Calculated properties

reaction Ru(CH2CHCHCH2)(PhEt)* → Ru(CH2CHCHCH)(PhEt)* + H* on Ru(0001) precovered with 7.5 H per nm², 1.59 nm² cell, PhEt: ethylbenzene
functional: r2SCAN+rVV10//rev-vdW-DF2
remark: the same calculation in rev-vdW-DF2 missed its lab check on clean surfaces' barriers; a bond is so stretched that an adsorbate may be little more than its pieces; the barrier may be far too high, as the path may not begin at the reactant's lowest pose
ETS − EIS, with the adsorbed reactant as initial state: 0.75 eV

the reaction Rh(EtCp)(cod)* → Rh(cyclo[C(CHCH3)CHCHCHCH])(cod)* + H* on Rh(111) precovered with 5.7 NH per nm², 1.57 nm² cell, cod: 1,5-cyclooctadiene
functional: RPBE//rev-vdW-DF2
remark: the reactant is unbound in this method, so this means little
ETS − EIS, with the adsorbed reactant as initial state: 2.23 eV